| compound | method | remark | result |
|---|---|---|---|
| tetragonal Sm2O2Te (101)/tetragonal yttrium phosphate (100) | r2SCAN+rVV10 | - | W_sep 0.74 J m-2; shortest film–substrate distance 2.19 angstrom; interface dipole -1.36 eV |
| Al(111) on HfSi2(111) (C49 structure) | r2SCAN+rVV10 | - | W_sep 1.99 J m-2; work of adhesion (limited to the metal's work of cohesion) 1.99 J m-2; wetting angle 21 °; interfacial separation 1.88 angstrom |
| trigonal calcium magnesium nitride (0001)/cubic cadmium selenide (110) | r2SCAN+rVV10 | - | W_sep 0.64 J m-2; shortest film–substrate distance 2.32 angstrom; interface dipole -1.86 eV |
| Pnma Ni2Si(101) on P63/mmc PtSn(10-10) | r2SCAN+rVV10 | - | W_sep 2.34 J m-2; shortest film–substrate distance 2.45 angstrom; contact potential difference Φ(film) − Φ(substrate) 0.49 eV |
| I4/m Nb5Se4(110) on Fm-3m SrS(100) | r2SCAN+rVV10 | this method failed a lab check: work of separation | W_sep 0.62 J m-2 |
| cubic YAg (110)/orthorhombic Cu2SnTe3 (010) | r2SCAN+rVV10 | - | W_sep 1.58 J m-2; shortest film–substrate distance 2.56 angstrom; contact potential difference Φ(film) − Φ(substrate) -1.09 eV |
| cadmium (0001) coating on carbon (001) (diamond structure) | r2SCAN+rVV10 | this method failed its lab check | W_sep 1.55 J m-2; work of adhesion (limited to the metal's work of cohesion) 0.92 J m-2; wetting angle 0 ° |
| cubic platinum (110)/hexagonal Hf5Si3 (10-10) | r2SCAN+rVV10 | - | W_sep 6.14 J m-2; shortest film–substrate distance 2.37 angstrom; contact potential difference Φ(film) − Φ(substrate) 1.65 eV |
| monoclinic gallium(III) selenide (010)/silicon carbide (110) [F-43m] | r2SCAN+rVV10 | - | W_sep 1.33 J m-2; shortest film–substrate distance 1.98 angstrom; interface dipole -0.84 eV |
| Al(111) on YSi(010) (CrB structure) | r2SCAN+rVV10 | this method failed its lab check | W_sep 1.81 J m-2; work of adhesion (limited to the metal's work of cohesion) 1.81 J m-2; wetting angle 41 ° |
| R-3m RbSmSe2(10-14) on C2/c SrGa4O7(001) | r2SCAN+rVV10 | - | W_sep 0.85 J m-2; shortest film–substrate distance 2.24 angstrom; interface dipole -0.83 eV |
| cubic nickel disilicide (111)/orthorhombic ruthenium diantimonide (010) | r2SCAN+rVV10 | this method failed a lab check: work of separation | W_sep 1.57 J m-2 |
| cubic sodium telluride (110)/monoclinic indium tantalate (010) | r2SCAN+rVV10 | - | W_sep 1.01 J m-2; shortest film–substrate distance 2.27 angstrom; interface dipole -0.71 eV |
| P4/mmm TiAl(110) on I4/mmm ZrH2(101) | r2SCAN+rVV10 | - | W_sep 2.62 J m-2; shortest film–substrate distance 1.89 angstrom; contact potential difference Φ(film) − Φ(substrate) 0.34 eV |
| cubic strontium fluoride (110)/tetragonal lead titanate (100) | r2SCAN+rVV10 | - | W_sep 1.38 J m-2; shortest film–substrate distance 1.98 angstrom; interface dipole -0.76 eV |
| tetragonal zinc cyanamide (110)/orthorhombic strontium bismuth tantalate (110) | r2SCAN+rVV10 | - | W_sep 0.83 J m-2; shortest film–substrate distance 2.00 angstrom; interface dipole 1.21 eV |
| rhombohedral copper indium oxide (01-12)/tetragonal platinum(II) sulfide (110) | r2SCAN+rVV10 | - | W_sep 0.83 J m-2; shortest film–substrate distance 2.63 angstrom; interface dipole -0.72 eV |
| trigonal hafnium disulfide (0001)/hexagonal sodium phosphide (0001) | r2SCAN+rVV10 | - | W_sep 0.55 J m-2; shortest film–substrate distance 2.79 angstrom; interface dipole 2.39 eV |
| silver (001) coating on molybdenum disilicide (001) (molybdenum disilicide structure) | r2SCAN+rVV10 | - | W_sep 2.24 J m-2; work of adhesion (limited to the metal's work of cohesion) 2.24 J m-2; wetting angle 43 °; interfacial separation 1.98 angstrom |
| Pm-3m Fe4N(111) on Fm-3m K2S(111) | r2SCAN+rVV10 | this method failed a lab check: work of separation | W_sep 0.60 J m-2 |
| antimony (0001) coating on lithium fluoride (001) (rock salt structure) | r2SCAN+rVV10 | this method failed a lab check: a work of adhesion's change between two substrates | W_sep 0.19 J m-2; work of adhesion (limited to the metal's work of cohesion) 0.19 J m-2; wetting angle 112 ° |
| Fm-3m YB12(110) on C2/c Nb2O5(100) | r2SCAN+rVV10 | this method failed a lab check: work of separation | W_sep 2.01 J m-2 |
| iron (110) coating on molybdenum dioxide (−101) (tugarinovite structure) | r2SCAN+rVV10 | - | W_sep 2.78 J m-2; work of adhesion (limited to the metal's work of cohesion) 2.78 J m-2; wetting angle 91 °; interfacial separation 1.34 angstrom |
| trigonal hafnium disulfide (0001)/cubic germanium telluride (111) | r2SCAN+rVV10 | - | W_sep 0.26 J m-2; shortest film–substrate distance 2.94 angstrom; interface dipole 0.52 eV |